We ran LDA on r²SCAN+rVV10 geometries on a short-circuited W(110)/ZrO2(001)/W(110) capacitor with a polar Pca2_1 film (8 cation planes thick, bcc W strained to fit the film, abrupt single-domain model, polarization counted from cubic fluorite, with 1/2 O added for each outermost cation at its top interface, at the bottom electrode) (remark: the same calculation in r2SCAN+rVV10 missed its lab check; includes any change in the interface's bonding) and found that its change in electron barrier height on polarisation reversal (pointing away from the electrode minus towards it) is -0.34 eV.
When a short-circuited Mo(110)/Hf0.5Zr0.5O2(001)/Mo(110) capacitor with a polar Pca2_1 film (8 cation planes thick, ordered alloy, bcc Mo strained to fit the film, abrupt single-domain model, polarization counted from cubic fluorite, with Mo in place of all the outermost cations and 1 O added for each outermost cation at its top interface, at the bottom electrode) is calculated with PBEsol on r²SCAN+rVV10 geometries (remark: the same calculation in r2SCAN+rVV10 missed its lab check; sensitive to spin; includes any change in the interface's bonding), the change in electron barrier height on polarisation reversal (pointing away from the electrode minus towards it) is 0.22 eV.
When a shorted capacitor of polar (Pca21) Hf0.5Zr0.5O2 (001) between W(110) electrodes (8 cation planes thick, ordered alloy, bcc W strained to fit the film, abrupt single-domain model, polarization counted from cubic fluorite, with Zr in place of all the outermost cations at its top interface, at the top electrode) is calculated with LDA on r²SCAN+rVV10 geometries (remark: the same calculation in r2SCAN+rVV10 missed its lab check; includes any change in the interface's bonding), the change in electron barrier height on polarisation reversal (pointing away from the electrode minus towards it) is -0.45 eV.
When a shorted capacitor of wurtzite Al0.67Sc0.33N (0001) between Ti-ended TiN(111) electrodes (8 cation planes thick, ordered alloy with zigzag chains of the rarer cation, rock-salt TiN strained to fit the film, abrupt single-domain model, with Hf in place of all the outermost cations at its top interface, at the top electrode) is calculated with TASK on r²SCAN+rVV10 geometries (remark: the same calculation in r2SCAN+rVV10 missed its lab check; the electrode is strained by up to 5.6%; includes any change in the interface's bonding), the change in electron barrier height on polarisation reversal (pointing away from the electrode minus towards it) is -0.09 eV.
We ran TASK on r²SCAN+rVV10 geometries on a shorted ferroelectric capacitor with P4mm PbZr0.5Ti0.5O3(001) meeting the terminal Ir plane of IrAl(001) at both interfaces (16 cation planes thick, ending in (Zr,Ti)O2 below and PbO above, ordered alloy, CsCl-type IrAl strained to fit the film, abrupt single-domain model, at the bottom electrode) (remark: the same calculation in r2SCAN+rVV10 missed its lab check; the electrode is strained by up to 5.7%; sensitive to the k-mesh; carriers spilled into the film in r2SCAN+rVV10, so barriers and fields reflect a pinned band edge, not the interface; includes any change in the interface's bonding) and found that its change in electron barrier height on polarisation reversal (pointing away from the electrode minus towards it) is 1.76 eV.
We ran PBEsol with a finer k-mesh on r²SCAN+rVV10 geometries on ferroelectric orthorhombic (Pca2_1) ZrO2(001) sandwiched between RuAl(110) electrodes under short-circuit conditions (8-cation-layer monodomain film, abrupt interfaces, CsCl-type RuAl electrodes strained to match, cubic fluorite as the polarization reference) (remark: the same calculation in r2SCAN+rVV10 missed its lab check; includes any change in the interface's bonding) and found that its change in electron barrier height on polarisation reversal (pointing away from the electrode minus towards it) is -0.39 eV.
When a shorted capacitor of polar (Pca21) Hf0.5Zr0.5O2 (001) between N-ended TiN(111) electrodes (8 cation planes thick, ordered alloy, rock-salt TiN strained to fit the film, abrupt single-domain model, polarization counted from cubic fluorite, with 1/2 O added and 1/2 H added for each outermost cation at its top interface, at the top electrode) is calculated with PBEsol with a finer k-mesh on r²SCAN+rVV10 geometries (remark: the same calculation in r2SCAN+rVV10 missed its lab check; an electrode reconstructed; includes any change in the interface's bonding), the change in electron barrier height on polarisation reversal (pointing away from the electrode minus towards it) is 0.80 eV.
We ran PBEsol with a finer k-mesh on r²SCAN+rVV10 geometries on a shorted capacitor of polar (Pca21) ZrO2 (001) between Ti(0001) electrodes (8 cation planes thick, hcp Ti strained to fit the film, abrupt single-domain model, polarization counted from cubic fluorite) (remark: the same calculation in r2SCAN+rVV10 missed its lab check; includes any change in the interface's bonding) and found that its change in electron barrier height on polarisation reversal (pointing away from the electrode minus towards it) is 0.30 eV.
We ran PBEsol on r²SCAN+rVV10 geometries on a shorted capacitor of wurtzite Al0.67Sc0.33N (0001) on Al(111) and under Ru(0001) (8 cation planes thick, ordered alloy with zigzag chains of the rarer cation, fcc Al and hcp Ru strained to fit the film, abrupt single-domain model, at the bottom electrode) (remark: the same calculation in r2SCAN+rVV10 missed its lab check; an electrode reconstructed; includes any change in the interface's bonding) and found that its change in electron barrier height on polarisation reversal (pointing away from the electrode minus towards it) is 0.10 eV.
We ran RPBE on r²SCAN+rVV10 geometries on a short-circuited Au(110)/Hf0.5Zr0.5O2(001)/Au(110) capacitor with a polar Pca2_1 film (tFE = 8 cation layers, ordered alloy, Au (FCC) strained to match the FE, single domain, abrupt metal/FE interfaces, P = 0 for cubic fluorite) (remark: the same calculation in r2SCAN+rVV10 missed its lab check; the electrode is strained by up to 6.0%; an electrode reconstructed; includes any change in the interface's bonding) and found that its change in electron barrier height on polarisation reversal (pointing away from the electrode minus towards it) is -0.07 eV.
We ran RPBE on r²SCAN+rVV10 geometries on a shorted capacitor of polar (Pca21) ZrO2 (001) between Ti-ended TiN(111) electrodes (10 cation planes thick, rock-salt TiN strained to fit the film, abrupt single-domain model, polarization counted from cubic fluorite) (remark: the same calculation in r2SCAN+rVV10 missed its lab check; a band edge is near the Fermi level in r2SCAN+rVV10, so carriers may spill into the film; electrons in the film probably pin an interface's barrier; includes any change in the interface's bonding) and found that its change in electron barrier height on polarisation reversal (pointing away from the electrode minus towards it) is 0.61 eV.
We ran spin-polarized r²SCAN+rVV10 on geometries relaxed without spin on a ferroelectric o-phase (Pca21) Hf0.5Zr0.5O2 (001) layer between two grounded Ta-terminated TaN (111) contacts (8 cation planes thick, ordered alloy, rock-salt TaN strained to fit the film, abrupt single-domain model, polarization counted from cubic fluorite, with 1/2 O added for each outermost cation at its top interface, at the top electrode) (remark: the same calculation in r2SCAN+rVV10 missed its lab check; an electrode reconstructed; includes any change in the interface's bonding) and found that its change in electron barrier height on polarisation reversal (pointing away from the electrode minus towards it) is -0.39 eV.
When a shorted capacitor of wurtzite Zn0.67Mg0.33O (0001) between V-ended VN(111) electrodes (8 cation planes thick, ordered alloy with zigzag chains of the rarer cation, rock-salt VN strained to fit the film, single domain) is calculated with RPBE on r²SCAN+rVV10 geometries (remark: the same calculation in r2SCAN+rVV10 missed its lab check; an electrode reconstructed; an interface reacted; carriers spilled into the film in r2SCAN+rVV10, so barriers and fields reflect a pinned band edge, not the interface; includes any change in the interface's bonding), the change in electron barrier height on polarisation reversal (pointing away from the electrode minus towards it) is -1.50 eV.
We ran PBEsol with a finer k-mesh on r²SCAN+rVV10 geometries on a short-circuited Mo(110)/wurtzite Al0.67Sc0.33N(0001)/Mo(110) capacitor (8 cation planes thick, ordered alloy with zigzag chains of the rarer cation, bcc Mo strained to fit the film, single domain, with Ti in place of the metal of the electrode's first plane at its top interface, at the bottom electrode) (remark: the same calculation in r2SCAN+rVV10 missed its lab check; an interface reacted; includes any change in the interface's bonding) and found that its change in electron barrier height on polarisation reversal (pointing away from the electrode minus towards it) is -0.38 eV.
When a shorted capacitor of wurtzite Ga0.67Sc0.33N (0001) between Re(0001) electrodes (8 cation planes thick, ordered alloy with zigzag chains of the rarer cation, hcp Re strained to fit the film, single domain) is calculated with r²SCAN+rVV10 (remark: this method missed its lab check; an interface reacted; includes any change in the interface's bonding), the change in electron barrier height on polarisation reversal (pointing away from the electrode minus towards it) is -0.15 eV and the effective interfacial screening length is -0.006 Å.
We ran r²SCAN+rVV10 on a shorted capacitor of polar (Pca21) Hf0.5Zr0.5O2 (111) between Ir(111) electrodes (6 cation planes thick, ordered alloy, fcc Ir strained to fit the film, abrupt single-domain model, polarization counted from cubic fluorite, with 1/2 O added for each outermost cation at its top interface, at the bottom electrode) (remark: this method missed its lab check; includes any change in the interface's bonding) and found that its change in electron barrier height on polarisation reversal (pointing away from the electrode minus towards it) is -0.11 eV and its effective interfacial screening length is -0.015 Å.
We ran RPBE on r²SCAN+rVV10 geometries on a shorted capacitor of tetragonal (P4mm) PbTiO3 (001) between O-ended IrO2(110) electrodes (11 cation planes thick, ending in PbO, rutile IrO2 strained to fit the film, single domain) (remark: the same calculation in r2SCAN+rVV10 missed its lab check; an electrode reconstructed; an interface reacted; includes any change in the interface's bonding) and found that its change in electron barrier height on polarisation reversal (pointing away from the electrode minus towards it) is 0.37 eV.
We ran RPBE on r²SCAN+rVV10 geometries on a shorted ferroelectric capacitor with P4mm PbTiO3(001) meeting the terminal Co plane of CoAl(001) at both interfaces (16 cation planes thick, ending in TiO2 below and PbO above, CsCl-type CoAl strained to fit the film, abrupt single-domain model, at the top electrode) (remark: the same calculation in r2SCAN+rVV10 missed its lab check; carriers spilled into the film in r2SCAN+rVV10, so barriers and fields reflect a pinned band edge, not the interface; sensitive to spin; includes any change in the interface's bonding) and found that its change in electron barrier height on polarisation reversal (pointing away from the electrode minus towards it) is 0.75 eV.
We ran TASK on r²SCAN+rVV10 geometries on a Pca2_1 Hf0.5Zr0.5O2(001) ferroelectric capacitor with Nb(001) electrodes under short-circuit boundary conditions (single-domain cation-ordered film of 8 cation layers, sharp interfaces, bcc Nb electrodes strained to the film lattice, P relative to cubic fluorite) (remark: the same calculation in r2SCAN+rVV10 missed its lab check; includes any change in the interface's bonding) and found that its change in electron barrier height on polarisation reversal (pointing away from the electrode minus towards it) is 0.35 eV.
We ran LDA on r²SCAN+rVV10 geometries on a shorted capacitor of polar (Pca21) ZrO2 (001) between Mo(110) electrodes (10 cation planes thick, bcc Mo strained to fit the film, abrupt single-domain model, polarization counted from cubic fluorite) (remark: the same calculation in r2SCAN+rVV10 missed its lab check; includes any change in the interface's bonding) and found that its change in electron barrier height on polarisation reversal (pointing away from the electrode minus towards it) is 0.03 eV.
We ran r²SCAN+rVV10 on a ferroelectric o-phase (Pca21) Hf0.5Zr0.5O2 (001) layer between two grounded Nb-terminated NbN (111) contacts (film thickness 8 cation planes, ordered cation arrangement, misfit strain taken up by rock-salt NbN, sharp interfaces, no domain walls, P measured from cubic fluorite) (remark: this method missed its lab check; an electrode reconstructed; electrons in the film probably pin an interface's barrier; includes any change in the interface's bonding) and found that its change in electron barrier height on polarisation reversal (pointing away from the electrode minus towards it) is 0.59 eV.
When a ferroelectric o-phase (Pca21) ZrO2 (001) layer between two grounded Ta-terminated TaN (111) contacts (thickness: 8 cation planes, electrodes: TaN (B1) strained to the film, model: abrupt single-domain, P reference: cubic fluorite) is calculated with TASK on r²SCAN+rVV10 geometries (remark: the same calculation in r2SCAN+rVV10 missed its lab check; an electrode reconstructed; includes any change in the interface's bonding), the change in electron barrier height on polarisation reversal (pointing away from the electrode minus towards it) is -0.84 eV.
When a short-circuited Ni(111)/wurtzite Al0.67Sc0.33N(0001)/Ni(111) capacitor (monodomain ferroelectric 8 cation layers thick, fcc Ni strained to be commensurate with it, less abundant cation ordered into zigzag chains, sharp interfaces) is calculated with PBEsol with a finer k-mesh on r²SCAN+rVV10 geometries (remark: the same calculation in r2SCAN+rVV10 missed its lab check; includes any change in the interface's bonding), the change in electron barrier height on polarisation reversal (pointing away from the electrode minus towards it) is -0.11 eV.
When a short-circuited W(110)/wurtzite Al0.67Sc0.33N(0001)/W(110) capacitor (8 cation planes thick, ordered alloy with zigzag chains of the rarer cation, bcc W strained to fit the film, abrupt single-domain model, with 1 N added for each outermost cation at its top interface, at the bottom electrode) is calculated with PBEsol with a finer k-mesh on r²SCAN+rVV10 geometries (remark: the same calculation in r2SCAN+rVV10 missed its lab check; an electrode reconstructed; includes any change in the interface's bonding), the change in electron barrier height on polarisation reversal (pointing away from the electrode minus towards it) is -0.25 eV.
We ran spin-polarized r²SCAN+rVV10 on geometries relaxed without spin on a ferroelectric o-phase (Pca21) HfO2 (001) layer between two grounded Ti-terminated TiN (111) contacts (8 cation planes thick, rock-salt TiN strained to fit the film, abrupt single-domain model, polarization counted from cubic fluorite, with 1 O added for each outermost cation at its top interface, at the bottom electrode) (remark: the same calculation in r2SCAN+rVV10 missed its lab check; includes any change in the interface's bonding) and found that its change in electron barrier height on polarisation reversal (pointing away from the electrode minus towards it) is -0.23 eV.
When a Pca2_1 Hf0.5Zr0.5O2(111) ferroelectric capacitor with Pt(111) electrodes under short-circuit boundary conditions (tFE = 10 cation layers, ordered alloy, Pt (FCC) strained to match the FE, single domain, abrupt metal/FE interfaces, P = 0 for cubic fluorite) is calculated with TASK on r²SCAN+rVV10 geometries (remark: the same calculation in r2SCAN+rVV10 missed its lab check; an electrode reconstructed; includes any change in the interface's bonding), the change in electron barrier height on polarisation reversal (pointing away from the electrode minus towards it) is 0.05 eV.
When a short-circuited Mo(110)/HfO2(001)/Mo(110) capacitor with a polar Pca2_1 film (8 cation planes thick, bcc Mo strained to fit the film, abrupt single-domain model, polarization counted from cubic fluorite, with 1 O added for each outermost cation at its top interface, at the top electrode) is calculated with PBEsol with a finer k-mesh on r²SCAN+rVV10 geometries (remark: the same calculation in r2SCAN+rVV10 missed its lab check; includes any change in the interface's bonding), the change in electron barrier height on polarisation reversal (pointing away from the electrode minus towards it) is 0.35 eV.
We ran r²SCAN+rVV10 on a short-circuited Ir(111)/wurtzite Al0.86B0.14N(0001)/Ir(111) capacitor (monodomain ferroelectric 8 cation layers thick, fcc Ir strained to be commensurate with it, less abundant cation ordered into zigzag chains, sharp interfaces) (remark: this method missed its lab check; includes any change in the interface's bonding) and found that its change in electron barrier height on polarisation reversal (pointing away from the electrode minus towards it) is 0.70 eV and its effective interfacial screening length is 0.023 Å.
We ran LDA on r²SCAN+rVV10 geometries on a short-circuited Ru(0001)/HfO2(111)/Ru(0001) capacitor with a polar Pca2_1 film (6 cation planes thick, hcp Ru strained to fit the film, abrupt single-domain model, polarization counted from cubic fluorite, with 1/2 O added for each outermost cation at its top interface, at the bottom electrode) (remark: the same calculation in r2SCAN+rVV10 missed its lab check; includes any change in the interface's bonding) and found that its change in electron barrier height on polarisation reversal (pointing away from the electrode minus towards it) is -0.10 eV.
When a short-circuited Pt(111)/wurtzite AlN(0001)/Pt(111) capacitor (8 cation planes thick, fcc Pt strained to fit the film, abrupt single-domain model, with 1 N removed and 1 O added for each outermost cation at its top interface, at the bottom electrode) is calculated with TASK on r²SCAN+rVV10 geometries (remark: the same calculation in r2SCAN+rVV10 missed its lab check; an electrode reconstructed; includes any change in the interface's bonding), the change in electron barrier height on polarisation reversal (pointing away from the electrode minus towards it) is -0.11 eV.
When a shorted capacitor of tetragonal (P4mm) PbZr0.5Ti0.5O3 (001) between Pd(001) electrodes (16 cation planes thick, ending in (Zr,Ti)O2 below and PbO above, ordered alloy, fcc Pd strained to fit the film, single domain, at the bottom electrode) is calculated with PBEsol with a finer k-mesh on r²SCAN+rVV10 geometries (remark: the same calculation in r2SCAN+rVV10 missed its lab check; sensitive to the k-mesh; sensitive to spin; an interface reacted; includes any change in the interface's bonding), the change in electron barrier height on polarisation reversal (pointing away from the electrode minus towards it) is 1.18 eV.
When a Pca2_1 Hf0.5Zr0.5O2(111) ferroelectric capacitor with Rh(111) electrodes under short-circuit boundary conditions (6 cation planes thick, ordered alloy, fcc Rh strained to fit the film, abrupt single-domain model, polarization counted from cubic fluorite, with 1/2 F added for each outermost cation at its top interface, at the bottom electrode) is calculated with LDA on r²SCAN+rVV10 geometries (remark: the same calculation in r2SCAN+rVV10 missed its lab check; rough, as the potential in the film isn't linear; includes any change in the interface's bonding), the change in electron barrier height on polarisation reversal (pointing away from the electrode minus towards it) is 0.04 eV.